DFT results

At the r²SCAN + SOC level, BaP [P-62m] shows a SOC-induced valence-band spin splitting of 0.00 meV and a CB spin splitting of 0.00 meV.